Simulation summary

Li2CuAlSi2 (P-4m2) by r²SCAN → net magnetization 0.00 μ_B/atom
KBC5 (Amm2) by HSE → net magnetization 0.00 μ_B/atom